Simulation summary

YAlIrO₆ (P3̄1c) | r2SCAN + spin-orbit coupling | orbital moment per Ir atom for M ∥ [0.22 0 1] -0.026 μ_B | orbital moment per O atom for M ∥ [0.22 0 1] 0.013 μ_B | orbital moment per Ir atom for M ∥ [1 0 −0.06] -0.002 μ_B | orbital moment per O atom for M ∥ [1 0 −0.06] 0.011 μ_B
Fe₄Pd₅Pt (P4/mmm) | r2SCAN + spin-orbit coupling | Pt orbital magnetic moment (spin quantization axis along c) 0.025 μ_B | μ_orb of Pt (spins ∥ a) 0.044 μ_B
V₃MoCr₂ (P4/mmm) | r2SCAN + spin-orbit coupling | Cr orbital magnetic moment (spin quantization axis along c) -0.010 μ_B | μ_orb of Cr (spins ∥ a) -0.009 μ_B
CrS2IO8 (C2/m) | r2SCAN + spin-orbit coupling | orbital moment per Cr atom for M ∥ [0.37 −0.03 1] -0.030 μ_B | orbital moment per Cr atom for M ∥ [1 −0.53 −0.16] -0.028 μ_B